{"formula": "intermetallic CoRh", "sg": "P4/nmm", "case": "4 + 4 superlattice", "xc": "PET-OMat-S (machine-learned potential)", "volume [Å^3/atom]": 12.6}
{"formula": "NbCr2RuC2 (niobium chromium ruthenium carbide)", "sg": "P4mm", "xc": "PBE", "volume [Å^3/atom]": 11.3}